Computed values

Crystal, Space group, Functional, Remark, ΔHf [eV/atom]
Nb4InSiC2, P-6m2, HSE06 hybrid DFT, doubtful: it includes the strain energy of another functional's geometry, -0.63
MgNiO2, I4_1/amd, DFT-LDA, not the ground state; doubtful: it includes the strain energy of another functional's geometry, -1.93
BaSr2MgTe4, P2/m, r2SCAN meta-GGA, -, -1.71
ZrTi3Pd2, Amm2, DFT-LDA, doubtful: it includes the strain energy of another functional's geometry, -0.43
BaPbTi2O6, Pmm2, HSE06 hybrid DFT, -, -2.85
NiCu2Pt, P4/mmm, vdW-DF-C09, -, -0.04
AgTlS2, P-4m2, r2SCAN meta-GGA, -, -0.24
Hf3Zr3C, P1, r2SCAN+SOC, -, -0.28
Ca4La3YZn4, Cm, DFT (PBEsol), doubtful: it relaxed to a cell whose proportions differ from the given one's by over 8%, -0.15
Y3Te2Se, P-3m1, RPA@r2SCAN, doubtful: it includes the strain energy of another functional's geometry, -1.66
BeCdSn2As4, I-4, PET-OMAD-S (machine-learned potential), -, -0.11
BaPdBiO6, P312, WC, doubtful: it includes the strain energy of another functional's geometry, -1.11